Simulation summary

Task: estimate the RPBE//r2SCAN+rVV10 result for the etch step (*Si)3Si• + CH3F(g) → (*Si)3SiF + CH3(g) (the dangling bond taking F from CH3F) on Si(111), with one H on each top Si atom (1.15 nm² cell) (remark: not checked against measurements).
Answer: adsorption energy before reaction (negative if bound) 0.11 eV, reaction energy (from the separated reactants to the separated products) -0.76 eV, reaction energy (from the separated reactants to the adsorbed products, before desorption) -0.72 eV and desorption energy of the gaseous product -0.04 eV